Calculated properties

We ran r2SCAN on monoclinic SmNa2SbS4 (space group P2/m, #10) and found that its conduction-band effective mass is 0.40 m_e.
We ran r2SCAN on Na2Mg2SbP (space group P4mm) and found that its conduction-band effective mass is 0.32 m_e.
We ran r2SCAN+rVV10 on monoclinic SnRbClF2 (space group Cm, #8) and found that its conduction-band effective mass is 0.74 m_e.
When orthorhombic thallium dihydrogen arsenate (TlH2AsO4) (space group Fdd2, #43) is calculated with r2SCAN, the conduction-band effective mass is 1.20 m_e.
We ran r2SCAN+rVV10 on Cs3RbK2As2 (space group P3m1) and found that its conduction-band effective mass is 0.21 m_e.
When Cs2NiAs2 (space group Cmcm) is calculated with r2SCAN+rVV10, the conduction-band effective mass is 0.76 m_e.
When monoclinic ScNa2RbCl6 (space group C2, #5) is calculated with r2SCAN+rVV10, the conduction-band effective mass is 12.00 m_e.
When C28H22Cl4O4 (space group P-1) is calculated with r2SCAN+rVV10, the conduction-band effective mass is 1.60 m_e.